Y2ZrC2 in P-3m1; r²SCAN+rVV10 (remark: the magnetic order is undecided); max. atomic moment 0.03 μB; magnetization 0.05 T; absolute spin polarisation at the Fermi level 16 %
Os3Ir7Al11 in R3m; r2SCAN meta-GGA; density 12.62 g/cm^3; energy above the lowest-energy combination of other phases 57 meV atom⁻¹; energy of cohesion 6.27 eV atom⁻¹; electronic density of states at the Fermi level N(EF) 0.33 per eV per atom
Ti2W in I4/mmm; r2SCAN meta-GGA; atomic volume 17 Å^3/atom
Ni20Sn3B6 in Fm-3m, nitrogen at an interstitial site; r2SCAN meta-GGA; single-atom nitrogen binding energy in the host -1.84 eV; change in cell volume induced by one extra nitrogen atom 11.3 Å³; difference in total cell magnetic moment (with minus without one interstitial N atom) 0.00 μB
NiRhBi4(110) slab in P2/m, sites: 1; RPA, on RPBE's structures; ΔE_O* (RPA) 1.25 eV; adsorption energy of OH in the random phase approximation 0.74 eV; ΔE_O* − ΔE_OH* at the RPA level 0.51 eV
KMgZrF7 in Cmcm; r2SCAN meta-GGA; heat of formation -3.8 eV atom⁻¹
Zr5Sn3N in P63/mcm; r2SCAN meta-GGA; net spin moment 0.0 Bohr magnetons per atom
NiPt3Si4(001) slab in Pm, without spin polarization; DFT (PBEsol); specific surface energy 1.6 J m⁻²
Zr6RuO(201) slab in P-1; r2SCAN meta-GGA; specific surface energy 1.8 J m⁻²
AgB3O5 in P212121; HSE06 hybrid DFT; heat of formation -2.1 eV atom⁻¹
LiCu2Cd4Ga3Se10 in C2; r2SCAN meta-GGA; atomic volume 25 Å^3/atom
DyYF6 in P321; r2SCAN meta-GGA; atomic volume 11 Å^3/atom
Mg2ZnBeTe4 in Pmn21; r²SCAN+rVV10; density 4.51 g/cm^3; energy above the lowest-energy combination of other phases 35 meV atom⁻¹; energy of cohesion 3.12 eV atom⁻¹
Pd2Cu9Au2Zn3Sb2 in P-3m1; r2SCAN meta-GGA; heat of formation -0.1 eV atom⁻¹
CrRu3(10-10) slab in P63/mmc; r2SCAN meta-GGA; specific surface energy 2.7 J m⁻²
Li6WO6(10-11) slab in R-3; DFT (PBEsol); specific surface energy 0.5 J m⁻²
Ca3PdN in Pm-3m; r2SCAN meta-GGA; surface energy for the energetically favored orientation and termination 0.66 J m⁻²; work function of the most stable termination of the lowest-energy surface 2.62 eV
In2Ga3AlAs6 in P1; r²SCAN+rVV10; density 5.22 g/cm^3; energy above the lowest-energy combination of other phases 14 meV atom⁻¹; energy of cohesion 3.47 eV atom⁻¹
Si9O4N6 in P21; r2SCAN meta-GGA; shear modulus μ 86 GPa; Young's modulus (Y) 210 GPa
BeSi4O9 in C2; HSE06 hybrid DFT; smallest HSE06 direct gap between the first and second conduction bands near the band edge 1.49 eV; HSE06 minimum same-k energy spacing from the lowest conduction band to the next near the conduction band minimum (up to 5 eV) 1.49 eV
Al5O6(AsO4) in P2/m; r2SCAN meta-GGA; heat of formation -2.8 eV atom⁻¹
LiYbYWO6 in P21; r2SCAN meta-GGA; net spin moment 0.0 Bohr magnetons per atom
YCoGe2 in Cmcm; r2SCAN meta-GGA; density 6.95 g/cm^3; energy above the lowest-energy combination of other phases 2 meV atom⁻¹; energy of cohesion 4.76 eV atom⁻¹; electronic density of states at the Fermi level N(EF) 0.43 per eV per atom
Na in P42/mnm; r2SCAN meta-GGA; heat of formation 0.0 eV atom⁻¹